formula & symmetry & system & theory & remark & defect formation energy [eV] \\
\hline
HfRh6Ga & P4/mmm & neutral Rh-on-Hf antisite, 32-atom cell, from the pure elements & hybrid DFT (HSE06) & doubtful: it includes the strain energy of another functional's geometry & 4.01 \\
O$_3$PtSr & Cmcm & neutral vacancy on the Pt sublattice, 30 atoms per supercell, pure elements as reference & LAK & doubtful: it includes the strain energy of another functional's geometry & 4.82 \\
FeMnSi$_2$ & P4/mmm & neutral antisite Fe on the Mn sublattice, 32 atoms per supercell, pure elements as reference & DFT-PBEsol & - & -0.35 \\
Zr3GeN2 & P63/mmc & neutral Ge vacancy, 36-atom cell, from the pure elements & DFT-PBEsol & doubtful & 2.62 \\
AlMg$_3$Pd$_4$ & I4/mmm & neutral vacancy on the Al sublattice, 32 atoms per supercell, pure elements as reference & BEEF-vdW & doubtful: it includes the strain energy of another functional's geometry & 2.11 \\
AlFe$_3$Y$_2$ & P6$_3$/mmc & neutral antisite Y on the Fe sublattice, 36 atoms per supercell, pure elements as reference & PET-OMat-S (machine-learned potential) & - & 1.73 \\
FeMg$_2$O$_6$Ru & R3 & neutral antisite Ru on the Fe sublattice, 40 atoms per supercell, pure elements as reference & DFT (r2SCAN) & doubtful: the cells may be in different spin or electronic states, so their differences needn't come from the stated change & 0.71 \\
alumina (Al$_2$O$_3$) & Cm & neutral vacancy on the O sublattice (2-fold site), 30-atom supercell, O-rich conditions & MACE-MPA-0 (machine-learned potential) & - & 5.96 \\
HfSeTa & P4/nmm & neutral Se self-interstitial, 24 atoms per supercell, pure elements as reference & optB88-vdW & doubtful: it includes the strain energy of another functional's geometry & 2.95 \\
Pd$_5$SnY & P4/mmm & neutral antisite Y on the Sn sublattice, 28 atoms per supercell, pure elements as reference & DFT (r2SCAN) & - & 0.52 \\
IrSrTa & P4/nmm & neutral vacancy on the Ir sublattice, 24 atoms per supercell, pure elements as reference & DFT (LDA) & doubtful: it includes the strain energy of another functional's geometry & 4.27 \\
HfMo$_2$Si$_8$W & Cmmm & neutral vacancy on the Si sublattice (next to 2 Hf, 1 Mo, 9 Si and 2 W), 24 atoms per supercell, pure elements as reference & DFT (r2SCAN) & doubtful: a label or description may not fit the structure that was computed & 2.54 \\
Ta2Nb5Rh & I4/mmm & neutral Rh vacancy, 32-atom cell, from the pure elements & PET-OMat-S (machine-learned potential) & - & 3.88 \\
magnesium chromate (MgCrO$_4$) & C2/m & neutral vacancy on the O sublattice (site 2 of 5), 24 atoms per supercell, pure elements as reference & DFT (r2SCAN) & - & 3.45 \\
Ta3W2N5 & P-6m2 & neutral Ta vacancy (site 1 of 2), 40-atom cell, from the pure elements & r2SCAN+SOC & - & 1.36 \\
C$_7$Si$_6$Sn & R3 & neutral C self-interstitial, 28 atoms per supercell, pure elements as reference & LAK & doubtful: it includes the strain energy of another functional's geometry & 5.61 \\
N$_2$PSnZr$_4$ & P$\bar{6}$m2 & neutral O interstitial defect, 32 atoms per supercell, pure elements as reference & r2SCAN+D3(BJ) & - & -2.60 \\
Co$_8$Ta$_3$W & P3m1 & neutral vacancy on the Ta sublattice (next to 12 Co and 4 Ta), 36 atoms per supercell, pure elements as reference & DFT (r2SCAN) & doubtful & -0.34 \\
Pb8S4SeTe3 & P-1 & neutral Pb-on-S antisite (site 1 of 2), 32-atom cell, from the pure elements & DFT (r2SCAN) & - & 2.98 \\
MgPtPdAg & Pmmm & neutral Mg vacancy, 32-atom cell, from the pure elements & DFT-PBEsol & - & 3.39 \\
C$_7$Ta$_6$W & C2/m & neutral vacancy on the C sublattice (site 3 of 4), 56 atoms per supercell, pure elements as reference & DFT (r2SCAN) & doubtful & 0.35 \\
Ge$_2$SbZr$_5$ & Fmmm & neutral antisite Sb on the Ge sublattice, 32 atoms per supercell, pure elements as reference & hybrid DFT (HSE06) & doubtful: it includes the strain energy of another functional's geometry & 0.23 \\
AuFe$_2$Rh & P4/mmm & neutral antisite Fe on the Rh sublattice, 32 atoms per supercell, pure elements as reference & DFT-PBEsol & - & 0.41 \\
LaScTl2Se4 & P2/m & neutral La-on-Tl antisite (site 1 of 2), 32-atom cell, from the pure elements & MACE-MPA-0 (machine-learned potential) & - & -1.78 \\